Computed values

compound	functional	remark	activation barrier from the separately adsorbed reactants [eV]
CH<sub>3</sub>C(O)CHC(CH<sub>2</sub>)O* + O* -> CH<sub>2</sub>C(O)CHC(CH<sub>2</sub>)O* + OH* on Rh (111)	optB88-vdW//rev-vdW-DF2	the same calculation in rev-vdW-DF2 missed its lab check; the barrier may be too low, as DFT didn't follow the whole path	0.88
NH<sub>3</sub>* + I* → NH<sub>2</sub>* + HI* on the N-terminated ε-TaN(10-11) surface	r2SCAN+rVV10//rev-vdW-DF2	the same calculation in rev-vdW-DF2 missed its lab check	2.40